Computed values

1. Al (space group I4/mmm): M11-L (remark: doubtful) near-Fermi-level density of states (DOS, window half-width ≈ 0.4 eV) 0.364 states/eV per atom
2. Rb2KAg3Sb2 (space group R-3m), Sr substituting for K, 1 in 4: N12 (remark: doubtful) substitutional energy 0.64 eV